{"formula": "Cu1 Sn1 Ta6", "sg": "Pm-3", "xc": "WC", "remark": "doubtful: the average over energy may be far from the value at the Fermi level itself, and can even change the other way", "density of states within about 0.2 eV of the Fermi energy [states/eV per atom]": 1.380}